First-principles data

[r²SCAN] rhombohedral Rh2AgB [R3m, No. 160]: real part of the relative permittivity at 633 nm = -6.5, imaginary part of the dielectric function at 633 nm = 14